Simulation summary

TPSS run on 2H-silicon carbide (space group No. 186), initial structure: wurtzite (remark: doubtful: it includes the strain energy of another functional's geometry) finished: energy relative to the P63mc structure = 3.51 meV/atom